DFT results

AuY4TeS2 (P2/m, monoclinic), Mössbauer hyperfine parameters of 197Au; r²SCAN; quadrupole splitting ΔEQ of Au: -3.32 mm/s; zz component of the Au electric-field-gradient tensor in its principal axis system: -31.2 ×10²¹ V/m²; Au quadrupolar asymmetry parameter ηQ: 0.15
Sc3Ir2Ga4 (C2/m), 193Ir Mössbauer spectrum; r²SCAN; quadrupole splitting ΔEQ of Ir: 4.38 mm/s; zz component of the Ir electric-field-gradient tensor in its principal axis system: 28.1 ×10²¹ V/m²; Ir quadrupolar asymmetry parameter ηQ: 0.26
Ca2Ir2Zn3 (C2/m), 193Ir Mössbauer spectrum; r²SCAN; quadrupole splitting ΔEQ of Ir: 3.75 mm/s; zz component of the Ir electric-field-gradient tensor in its principal axis system: 23.3 ×10²¹ V/m²; Ir quadrupolar asymmetry parameter ηQ: 0.51
In3AuAg3O8 (P-1, triclinic), Mössbauer hyperfine parameters of 197Au; r²SCAN; quadrupole splitting ΔEQ of Au: 0.67 mm/s; zz component of the Au electric-field-gradient tensor in its principal axis system: 5.99 ×10²¹ V/m²; Au quadrupolar asymmetry parameter ηQ: 0.58
ZnIr4 (I4/m, tetragonal), Mössbauer hyperfine parameters of 193Ir; r²SCAN; quadrupole splitting ΔEQ of Ir: 1.24 mm/s; zz component of the Ir electric-field-gradient tensor in its principal axis system: 7.37 ×10²¹ V/m²; Ir quadrupolar asymmetry parameter ηQ: 0.75
PdIrRh6 (C2/m, monoclinic), Mössbauer hyperfine parameters of 193Ir; r²SCAN; quadrupole splitting ΔEQ of Ir: -0.26 mm/s; zz component of the Ir electric-field-gradient tensor in its principal axis system: -1.67 ×10²¹ V/m²; Ir quadrupolar asymmetry parameter ηQ: 0.29
YCuAuGe2 (I-4m2), 197Au Mössbauer spectrum; r²SCAN; quadrupole splitting ΔEQ of Au: -0.75 mm/s; zz component of the Au electric-field-gradient tensor in its principal axis system: -7.09 ×10²¹ V/m²; Au quadrupolar asymmetry parameter ηQ: 0.00
Al2PtPd2IrTi2 (P-4m2, tetragonal), Mössbauer hyperfine parameters of 193Ir; r²SCAN; quadrupole splitting ΔEQ of Ir: 0.01 mm/s
Ca2Ir2Ga3 (C2/m), 193Ir Mössbauer spectrum; r²SCAN; quadrupole splitting ΔEQ of Ir: -4.44 mm/s; zz component of the Ir electric-field-gradient tensor in its principal axis system: -27.6 ×10²¹ V/m²; Ir quadrupolar asymmetry parameter ηQ: 0.53
Au2BaP (I-4m2, tetragonal), Mössbauer hyperfine parameters of 197Au; r2SCAN+rVV10; quadrupole splitting ΔEQ of Au: 5.20 mm/s; zz component of the Au electric-field-gradient tensor in its principal axis system: 45.8 ×10²¹ V/m²; Au quadrupolar asymmetry parameter ηQ: 0.66
PdIrSb (P2_1/m, monoclinic), Mössbauer hyperfine parameters of 193Ir; r²SCAN; quadrupole splitting ΔEQ of Ir: 1.11 mm/s; zz component of the Ir electric-field-gradient tensor in its principal axis system: 7.18 ×10²¹ V/m²; Ir quadrupolar asymmetry parameter ηQ: 0.16
Ca2Au2Sn3 (C2/m), 197Au Mössbauer spectrum; r²SCAN; quadrupole splitting ΔEQ of Au: 0.24 mm/s; zz component of the Au electric-field-gradient tensor in its principal axis system: 2.02 ×10²¹ V/m²; Au quadrupolar asymmetry parameter ηQ: 0.95
PtIrVNb (Pmmm, orthorhombic), Mössbauer hyperfine parameters of 193Ir; r²SCAN; quadrupole splitting ΔEQ of Ir: -0.72 mm/s; zz component of the Ir electric-field-gradient tensor in its principal axis system: -4.69 ×10²¹ V/m²; Ir quadrupolar asymmetry parameter ηQ: 0.02
Mg2RhAu4 (I4/mmm), 197Au Mössbauer spectrum; r²SCAN; quadrupole splitting ΔEQ of Au: -3.00 mm/s; zz component of the Au electric-field-gradient tensor in its principal axis system: -25.9 ×10²¹ V/m²; Au quadrupolar asymmetry parameter ηQ: 0.76
AuPdMg6 (I4/mmm, tetragonal), Mössbauer hyperfine parameters of 197Au; r²SCAN; quadrupole splitting ΔEQ of Au: 0.52 mm/s; zz component of the Au electric-field-gradient tensor in its principal axis system: 4.92 ×10²¹ V/m²; Au quadrupolar asymmetry parameter ηQ: 0.00
Pd2IrMg3 (Cmmm, orthorhombic), Mössbauer hyperfine parameters of 193Ir; r²SCAN; quadrupole splitting ΔEQ of Ir: 0.44 mm/s; zz component of the Ir electric-field-gradient tensor in its principal axis system: 2.83 ×10²¹ V/m²; Ir quadrupolar asymmetry parameter ηQ: 0.13
Bi6PdIr (R-3, rhombohedral), Mössbauer hyperfine parameters of 193Ir; r2SCAN+rVV10; quadrupole splitting ΔEQ of Ir: -0.74 mm/s; zz component of the Ir electric-field-gradient tensor in its principal axis system: -4.79 ×10²¹ V/m²; Ir quadrupolar asymmetry parameter ηQ: 0.00
Cr2RhIr (Cmmm), 193Ir Mössbauer spectrum; r²SCAN; quadrupole splitting ΔEQ of Ir: -1.29 mm/s; zz component of the Ir electric-field-gradient tensor in its principal axis system: -7.74 ×10²¹ V/m²; Ir quadrupolar asymmetry parameter ηQ: 0.72
Mg3Ir2Ga7 (C2/c), 193Ir Mössbauer spectrum; r²SCAN; quadrupole splitting ΔEQ of Ir: -0.78 mm/s; zz component of the Ir electric-field-gradient tensor in its principal axis system: -4.75 ×10²¹ V/m²; Ir quadrupolar asymmetry parameter ηQ: 0.64
IrHfYO6 (P-31c, trigonal), Mössbauer hyperfine parameters of 193Ir; r²SCAN; quadrupole splitting ΔEQ of Ir: 3.29 mm/s; zz component of the Ir electric-field-gradient tensor in its principal axis system: 21.2 ×10²¹ V/m²; Ir quadrupolar asymmetry parameter ηQ: 0.20
Au2Ba3Si4 (C2/m, monoclinic), Mössbauer hyperfine parameters of 197Au; r²SCAN; quadrupole splitting ΔEQ of Au: 4.13 mm/s; zz component of the Au electric-field-gradient tensor in its principal axis system: 38.6 ×10²¹ V/m²; Au quadrupolar asymmetry parameter ηQ: 0.23
IrNa3Cl7 (Cm, monoclinic), Mössbauer hyperfine parameters of 193Ir; r2SCAN+rVV10; quadrupole splitting ΔEQ of Ir: -4.94 mm/s; zz component of the Ir electric-field-gradient tensor in its principal axis system: -32.0 ×10²¹ V/m²; Ir quadrupolar asymmetry parameter ηQ: 0.02
InZrIr2 (Pmmm, orthorhombic), Mössbauer hyperfine parameters of 193Ir; r²SCAN; quadrupole splitting ΔEQ of Ir: 1.68 mm/s; zz component of the Ir electric-field-gradient tensor in its principal axis system: 9.91 ×10²¹ V/m²; Ir quadrupolar asymmetry parameter ηQ: 0.80
Bi6AuRh (C2/m, monoclinic), Mössbauer hyperfine parameters of 197Au; r2SCAN+rVV10; quadrupole splitting ΔEQ of Au: 0.35 mm/s; zz component of the Au electric-field-gradient tensor in its principal axis system: 3.27 ×10²¹ V/m²; Au quadrupolar asymmetry parameter ηQ: 0.23
PtIr2(NH3)10Cl10 (C2/m), 193Ir Mössbauer spectrum; r2SCAN+rVV10; quadrupole splitting ΔEQ of Ir: 1.73 mm/s; zz component of the Ir electric-field-gradient tensor in its principal axis system: 11.2 ×10²¹ V/m²; Ir quadrupolar asymmetry parameter ηQ: 0.04
IrMg2Si (P6_3/mmc, hexagonal), Mössbauer hyperfine parameters of 193Ir; r²SCAN; quadrupole splitting ΔEQ of Ir: -0.65 mm/s; zz component of the Ir electric-field-gradient tensor in its principal axis system: -4.20 ×10²¹ V/m²; Ir quadrupolar asymmetry parameter ηQ: 0.00
ZnIrCaSr (R3m, rhombohedral), Mössbauer hyperfine parameters of 193Ir; r2SCAN+rVV10; quadrupole splitting ΔEQ of Ir: 1.99 mm/s; zz component of the Ir electric-field-gradient tensor in its principal axis system: 12.9 ×10²¹ V/m²; Ir quadrupolar asymmetry parameter ηQ: 0.00
PaAuKTe4 (P2_1/m, monoclinic), Mössbauer hyperfine parameters of 197Au; r2SCAN+rVV10; quadrupole splitting ΔEQ of Au: -2.20 mm/s; zz component of the Au electric-field-gradient tensor in its principal axis system: -18.5 ×10²¹ V/m²; Au quadrupolar asymmetry parameter ηQ: 0.87
PtIrCa2Ge4 (Amm2, orthorhombic), Mössbauer hyperfine parameters of 193Ir; r²SCAN; quadrupole splitting ΔEQ of Ir: -1.66 mm/s; zz component of the Ir electric-field-gradient tensor in its principal axis system: -10.4 ×10²¹ V/m²; Ir quadrupolar asymmetry parameter ηQ: 0.47
Zr2NbAu (P4/mmm), 197Au Mössbauer spectrum; r²SCAN; quadrupole splitting ΔEQ of Au: -2.85 mm/s; zz component of the Au electric-field-gradient tensor in its principal axis system: -26.9 ×10²¹ V/m²; Au quadrupolar asymmetry parameter ηQ: 0.00
DyAuGe (P63mc), 197Au Mössbauer spectrum; r²SCAN; quadrupole splitting ΔEQ of Au: 1.94 mm/s; zz component of the Au electric-field-gradient tensor in its principal axis system: 18.3 ×10²¹ V/m²; Au quadrupolar asymmetry parameter ηQ: 0.00
IrMgB4 (Pbam, orthorhombic), Mössbauer hyperfine parameters of 193Ir; r²SCAN; quadrupole splitting ΔEQ of Ir: 1.33 mm/s; zz component of the Ir electric-field-gradient tensor in its principal axis system: 8.46 ×10²¹ V/m²; Ir quadrupolar asymmetry parameter ηQ: 0.35